DFT results

| formula | symmetry | system | method | remark | result | measured |
|---|---|---|---|---|---|---|
| cubic perovskite TlMnF3 | - | ε_[001] = +2%, uniaxial | TASK | - | largest spin moment on one atom 4.674 μB | unstrained TlMnF3 (cubic perovskite, Pm-3m): ordered moment 4.9 μB (for Mn, 4.2 K, neutron diffraction) |
| V3WTi2C6 (vanadium tungsten titanium carbide) | C2/m, no. 12 | - | r²SCAN | - | energy of formation -0.66 eV/atom | - |
| In7AlAs8 (indium aluminum arsenide) | Pmmm, no. 47 | - | PBEsol | doubtful: the cells may differ in a second way, such as a distortion that only some of them made, so their differences needn't come from the stated change | density of states within about 0.4 eV of the Fermi level 0.447 states/eV per atom | - |
| Mo4AlRuN2 (molybdenum aluminum ruthenium nitride) | P-6m2, no. 187 | ε_[11-20] = -1.5%, uniaxial | r²SCAN | - | lattice constant c 14.65 Å; density 8.928 g/cm³; mean distance to the nearest neighbour 2.300 Å; shortest distance from N to its first shell of neighbours 2.134 Å; longest distance from N to its first shell of neighbours 2.193 Å; mean transverse strain 0.527 % | - |
| NbTaGe (niobium tantalum germanide) | I4/mmm, no. 139 | - | PBEsol | - | density of states within about 0.2 eV of the Fermi level 0.554 states/eV per atom | - |
| ZrVCu2Ge4 (zirconium vanadium copper germanide) | P4mm, no. 99 | - | HSE06 | - | theoretical band gap 0.00 eV | - |
| Ru2Pt7 intermetallic | P-31m, no. 162 | - | r²SCAN | - | bulk modulus 285 GPa | - |
| Ni2AgIr4 intermetallic | Imm2, no. 44 | - | r²SCAN | - | energy of formation 0.15 eV/atom | - |
| Sn4C2TeSe | P-6m2, no. 187 | P = 3 GPa | HISS | - | theoretical band gap 0.00 eV | - |
| AuCuSO | R3m, no. 160 | - | r²SCAN | - | density of states within about 0.2 eV of the Fermi level 0.529 states/eV per atom; mean Fermi velocity 3.163 10⁵ m/s | - |
| Lu2SSe2 | C2, no. 5 | - | HSE06 | - | density 6.726 g/cm³; mean distance to the nearest neighbour 2.728 Å; lattice constant a 6.773 Å; lattice constant b 12.30 Å; lattice constant c 6.770 Å; β of the conventional cell 109.0 ° | - |
| Y4Al5Zn intermetallic | Amm2, no. 38 | ε_[100] = +0.5%, uniaxial | MACE-MPA-0 (machine-learned potential) | - | volume 22.1 Å³/atom | - |